Computed values

Task: estimate the LAK on r2SCAN geometries result for a Ga atom (bonded to 4 O; 3.90 Å from the defect) at an O vacancy (charge 0; the missing O was bonded to 1 In and 2 Zn; nearest metals Zn at 1.9 Å, In at 1.9 Å, Zn at 2.3 Å, Ga at 2.8 Å and Ga at 3.0 Å) in non-crystalline InGaZnO4 (remark: such values missed their lab check; a learned potential made the glass).
Answer: quadrupole coupling C_Q of ⁷¹Ga 11.3 MHz